Simulation summary

InGaZnO4 in a low-density amorphous state at 5.53 g/cm³, Zn atom (bonded to 4 O at 1.94 to 2.07 Å), melt-quench model no. 5, without defects by r2SCAN with semicore states (remark: such values missed their lab check; a learned potential made the glass) → ⁶⁷Zn quadrupole coupling C_Q (eQV_zz/h) 21.2 MHz